First-principles data

MnCo<sub>4</sub>Pd (110) (P2/m), 4.4 Å film | GGA-PBEsol | E<sub>vac</sub> − E<sub>F</sub> 4.50 eV
HfNbPd (100) (P4/nmm), 6.8 Å film | BEEF-vdW | E<sub>vac</sub> − E<sub>F</sub> 3.76 eV